SCAN gives Ca2SbBr (11-20) (P-6m2, no. 187) (5.3 Å thick layer) an E_vac − E_CBM of 2.56 eV.
PBE predicts that ordered In0.2Ga0.8As (100) (Imm2, no. 44) (6.2 Å thick layer) has an E_vac − E_CBM of 4.58 eV.